Calculated properties

r²SCAN+U run on LiFeCr4O8 (space group F-43m) (remark: the magnetic order is undecided) finished: largest atomic moment = 3.80 μB, magnetisation = 0.08 T, lead of parallel spins over the best other order = -90 meV per magnetic atom; vs observed: Li0.5Fe0.5Cr2O4 (alloy, F-43m): saturation moment per atom 0.014 μB